DFT results

[transition-state theory on optB88-vdW//r2SCAN+rVV10 (no better than guessing on published processes)] clean Cu(111) vs. amorphous Al2O3 with 7.2 OH/nm², initial uptake of tetrakis(ethylmethylamido)hafnium with no inhibitor, precursor partial pressure 10 Pa (remark: r2SCAN+rVV10 missed its lab check on sticking probabilities; first steps on ideal surfaces, not a film's selectivity; one patch of a glass that a learned potential made; the slab has a lower form; this approach missed its lab check on selectivity; uptake on Al2O3 may be too high; uptake on Cu(111) may be too high): log10 of the relative uptake rate on Cu(111) versus Al2O3 at 150 °C = 0.0, log10 of the relative uptake rate on Cu(111) versus Al2O3 at 250 °C = 0.0, log10 of the relative uptake rate on Cu(111) versus Al2O3 at 350 °C = -0.3